Simulation summary

CoSc4Cl5 (space group C2/m) was studied in r2SCAN, where its theoretical E_gap equals 0.38 eV.
Na3OI (space group P6_3/mmc) was studied in HSE06, where its theoretical E_gap equals 1.59 eV.
Within HSE06, Li2AgLuCl6 (space group C2) is found to have a theoretical E_gap of 5.28 eV.
K2LiRhF6 (space group Fm-3m) was studied in HSE06, where its theoretical E_gap equals 4.45 eV.
Within DD-r²SCANH with spin-orbit coupling, LuSF (space group R-3m) is found to have a theoretical E_gap of 4.22 eV.
Hf5FeTe2 (space group I4/mcm) was studied in r²SCAN+rVV10, where its theoretical E_gap equals 0.00 eV.
Within HSE06, Rb2KInF6 (space group P2_1/c) is found to have a theoretical E_gap of 7.66 eV.
Within HSEsol, Sr3Ga2As4 (space group C2/c) is found to have a theoretical E_gap of 1.31 eV.